Computed values

Calculations on PdNb₂ in Fmmm (+1% equibiaxial strain in (100)) with rev-vdW-DF2 yield a density of states within about 0.2 eV of the Fermi level of 0.737 states/eV per atom, a mean Fermi velocity of 5.034 10⁵ m/s, an energy relative to the unstrained cell of 1.815 meV/atom and a mean in-plane stress, positive in tension of 1.576 GPa.

Calculations on RuWTa₂ in Fm3̄m with DFT-LDA (remark: doubtful: the average over energy may be far from the value at the Fermi level itself, and can even change the other way) yield a density of states within about 0.2 eV of the Fermi level of 0.399 states/eV per atom.

With DFT (PBEsol), we obtain for GaPd₂MgSr in I4̄m2 a density of states within about 0.2 eV of the Fermi level of 0.454 states/eV per atom, a shear modulus (Hill average) of 22.47 GPa, a Young's modulus (Hill average) of 61.14 GPa, an elastic constant C11 of 96.86 GPa, an elastic constant C12 of 48.88 GPa and an elastic constant C13 of 67.07 GPa.

Calculations on Zn₃Ag₂Mg in P6/mmm with rev-vdW-DF2 yield a density of states within about 0.2 eV of the Fermi level of 0.302 states/eV per atom.

With HSE06 hybrid DFT, we obtain for Al₅Ta₃ in Pmmm a density of states within about 0.2 eV of the Fermi level of 0.395 states/eV per atom.

Calculations on CuAuTi₄ in P4/mmm (lattice fixed to that of Ti₄NiCu) with HSE06 hybrid DFT yield a density of states within about 0.2 eV of the Fermi level of 0.345 states/eV per atom.

With DFT-LDA, we obtain for MoW₂Ta in Immm a density of states within about 0.2 eV of the Fermi level of 0.397 states/eV per atom and a mean Fermi velocity of 8.011 10⁵ m/s.

With optB88-vdW, we obtain for tantalum diselenide in R3̄m a density of states within about 0.2 eV of the Fermi level of 0.567 states/eV per atom and a mean Fermi velocity of 4.735 10⁵ m/s.

Calculations on Al₂ZnPtCa in I4mm with r²SCAN-L yield a density of states within about 0.2 eV of the Fermi level of 0.483 states/eV per atom.

With LAK, we obtain for InCuPt₂ in I4/mmm a density of states within about 0.2 eV of the Fermi level of 0.271 states/eV per atom and a mean Fermi velocity of 9.943 10⁵ m/s.

Calculations on NaNS₃ in R3̄c with r²SCAN+rVV10 yield a density of states within about 0.2 eV of the Fermi level of 0.101 states/eV per atom.

With HSE06 hybrid DFT, we obtain for V₂DyO₆ in P3̄1m a density of states within about 0.2 eV of the Fermi level of 0.389 states/eV per atom, a spin polarisation near the Fermi level of -100 % and a largest spin moment on one atom of 4.954 μB.

With mBEEF, we obtain for CoLaBaO₄ in I4mm a density of states within about 0.2 eV of the Fermi level of 0.363 states/eV per atom, a spin polarisation near the Fermi level of -50.06 % and a largest spin moment on one atom of 2.283 μB.

With HISS+SOC, we obtain for La₄PAsSb₂ in P2/m (uniaxial [001] strain of -1%) a density of states within about 0.2 eV of the Fermi level of 0.049 states/eV per atom, an energy relative to the unstrained cell of 0.882 meV/atom and a uniaxial stress, positive in tension of -0.896 GPa.

With MS2, we obtain for AlNi₂Mg in Fm3̄m a density of states within about 0.2 eV of the Fermi level of 0.602 states/eV per atom and a mean Fermi velocity of 5.244 10⁵ m/s.

Calculations on AlCu₂Pd in F4̄3m with DFT (PBEsol) yield a density of states within about 0.2 eV of the Fermi level of 0.322 states/eV per atom, a mean Fermi velocity of 10.49 10⁵ m/s, an elastic constant C11 of 163.9 GPa, an elastic constant C12 of 165.9 GPa, an elastic constant C44 of 95.02 GPa and a Drude plasma energy (mean over directions) of 8.608 eV.

With DFT (PBEsol), we obtain for Ru₂Ta in P6̄m2 a density of states within about 0.2 eV of the Fermi level of 1.012 states/eV per atom, a shear modulus (Hill average) of 66.96 GPa, a Young's modulus (Hill average) of 185.9 GPa, an elastic constant C11 of 403.6 GPa, an elastic constant C12 of 236.7 GPa and an elastic constant C13 of 178.2 GPa.

With HSE06 hybrid DFT, we obtain for Pb₃Ge₇ in R3m (lattice fixed to that of Sn₃Ge₇) a density of states within about 0.2 eV of the Fermi level of 0.134 states/eV per atom.

Calculations on Ti2MoNi in P4/mmm with HSE06 hybrid DFT yield a density of states within about 0.2 eV of the Fermi level of 0.575 states/eV per atom.

With r²SCAN+SOC, we obtain for RaRbF₆ in Pm3̄ (uniaxial [001] strain of -1%) a density of states within about 0.2 eV of the Fermi level of 1.315 states/eV per atom, an energy relative to the unstrained cell of 0.084 meV/atom and a uniaxial stress, positive in tension of -0.150 GPa.

With LAK, we obtain for Ag₂Au in Immm a density of states within about 0.2 eV of the Fermi level of 0.238 states/eV per atom and a mean Fermi velocity of 12.97 10⁵ m/s.

With r2SCAN meta-GGA, we obtain for InGaNAs in Pmn2₁ (-2% equibiaxial strain in (001)) a density of states within about 0.2 eV of the Fermi level of 0.019 states/eV per atom, an energy relative to the unstrained cell of 6.417 meV/atom and a mean in-plane stress, positive in tension of -2.802 GPa.

With HSE06 hybrid DFT, we obtain for Pb3SnS2Te2 in P3m1 (at 6 GPa) a density of states within about 0.2 eV of the Fermi level of 0.299 states/eV per atom.

With HSE12s, we obtain for Ga₂Zn₂Pt₂Sc in R3̄m a density of states within about 0.2 eV of the Fermi level of 0.294 states/eV per atom.

Calculations on Ni5SiAs in P4/mmm (on the lattice of Ni5GaAs) with r2SCAN meta-GGA yield a density of states within about 0.2 eV of the Fermi level of 0.587 states/eV per atom.

With r2SCAN meta-GGA, we obtain for Cu₂Nb in I4/mmm a density of states within about 0.2 eV of the Fermi level of 0.697 states/eV per atom, a mean Fermi velocity of 5.878 10⁵ m/s, a Drude plasma energy (mean over directions) of 7.308 eV, a Drude plasma energy (in the basal plane) of 7.803 eV, a Drude plasma energy (along c) of 6.200 eV and a resistivity times mean free path, ρλ (mean over directions) of 5.936 10⁻¹⁶ Ω m².

Calculations on AlInMn₂ in P4/mmm (lattice fixed to that of Mn₂InGa) with AM05 yield a density of states within about 0.2 eV of the Fermi level of 0.449 states/eV per atom, a mean Fermi velocity of 4.023 10⁵ m/s, a spin polarisation near the Fermi level of -24.54 % and a largest spin moment on one atom of 2.417 μB.

With r2SCAN meta-GGA, we obtain for Ir₂LaGeSi in I4mm a density of states within about 0.2 eV of the Fermi level of 0.330 states/eV per atom, a Drude plasma energy (mean over directions) of 4.096 eV, a Drude plasma energy (in the basal plane) of 3.245 eV, a Drude plasma energy (along c) of 5.409 eV, a resistivity times mean free path, ρλ (mean over directions) of 18.93 10⁻¹⁶ Ω m² and a resistivity times mean free path, ρλ (in the basal plane) of 28.32 10⁻¹⁶ Ω m².

Calculations on TiCuB in Cmcm (-1.5% biaxial strain in the (001) plane) with DFT-LDA yield a density of states within about 0.2 eV of the Fermi level of 0.354 states/eV per atom, an energy relative to the unstrained cell of 6.185 meV/atom and a mean in-plane stress, positive in tension of -6.559 GPa.

With LAK, we obtain for ZrNbW4 in F-43m a density of states within about 0.2 eV of the Fermi level of 0.425 states/eV per atom.

Calculations on Ti₃TaC₄ in Cmmm with DFT-LDA yield a density of states within about 0.2 eV of the Fermi level of 0.238 states/eV per atom.

With optB86b-vdW, we obtain for Pd₂NiTi in P4/mmm (at 3 GPa) a density of states within about 0.2 eV of the Fermi level of 0.537 states/eV per atom and a mean Fermi velocity of 2.038 10⁵ m/s.